First-principles data

Task: estimate the r2SCAN result for Mo substituting for Hg in cinnabar (HgS) (space group P3221) (1 in 12) (remark: doubtful: it includes the strain energy of another functional's geometry).
Answer: substitution energy E_sub 0.97 eV

Task: estimate the AM05 result for a Ba substitutional on Sr in tetragonal CoRuSrAs2 (space group I-4m2) (1/5 substitution) (remark: doubtful: it includes the strain energy of another functional's geometry).
Answer: substitution energy E_sub -0.04 eV

Q: What does HSE06 give for a Te substitutional on I (site 1 of 2) in rhombohedral Sr2KRbI6 (space group R3) (1/18 substitution)?
A: The substitution energy E_sub is 2.25 eV.

Q: What does MACE-MPA-0 (machine-learned potential) give for a Pb substitutional on Sn in rhombohedral SnAu2Mg4 (space group R-3m) (1/4 substitution)?
A: The substitution energy E_sub is 0.27 eV.

Q: What does PBEsol give for a N substitutional on C (site 1 of 2) in trigonal dimolybdenum carbide (space group P-31m) (1/9 substitution)?
A: The substitution energy E_sub is -0.81 eV.

Task: estimate the LDA result for a Ga substitutional on Hg in monoclinic HgIn4SeTe2 (space group P2/m) (1/4 substitution).
Answer: substitution energy E_sub 0.36 eV

Q: What does PBEsol give for a Zn substitutional on Al (next to 4 P) in rhombohedral Al3InP3Sb (space group R3m) (1/12 substitution)?
A: The substitution energy E_sub is 0.65 eV.

Task: estimate the PBEsol result for a Ga substitutional on Sn in tetragonal Sn4Ir4In2Ba (space group I-42m) (1/12 substitution).
Answer: substitution energy E_sub 0.35 eV

Q: What does MACE-MPA-0 (machine-learned potential) give for a Sb substitutional on Bi in tetragonal BiZnPd6 (space group P4/mmm) (1/4 substitution)?
A: The substitution energy E_sub is -0.57 eV.

Q: What does PBEsol give for Cr substituting for As in Cu3AsSe4 (space group I-42m) (1 in 4)?
A: The substitution energy E_sub is -0.36 eV.

Q: What does HSE06 give for Zn substituting for Pb in rock-salt PbTe (space group Fm-3m) (1 in 16) (remark: doubtful: it includes the strain energy of another functional's geometry)?
A: The substitution energy E_sub is 0.50 eV.

Q: What does HSE06 give for an In substitutional on vanadium in monoclinic calcium metavanadate (space group C2/m) (1/6 substitution) (remark: doubtful: it includes the strain energy of another functional's geometry)?
A: The substitution energy E_sub is 8.36 eV.

Q: What does r2SCAN give for a Ta substitutional on Ce in a sheet of CeH2P2O6 (1/4 substitution)?
A: The substitution energy E_sub is 0.72 eV.

Task: estimate the MACE-MPA-0 (machine-learned potential) result for Si substituting for Sb in SrMn2Sb2 (space group P-3m1) (1 in 12).
Answer: substitution energy E_sub 0.76 eV

Task: estimate the r2SCAN result for a Sc substitutional on Ti in tetragonal NbTiGe (space group P4/nmm) (1/8 substitution).
Answer: substitution energy E_sub 0.70 eV

Task: estimate the HSE06 result for an Au substitutional on Hg in orthorhombic Hg2Cd2SeTe3 (space group Pmm2) (1/8 substitution) (remark: doubtful: it includes the strain energy of another functional's geometry).
Answer: substitution energy E_sub 1.09 eV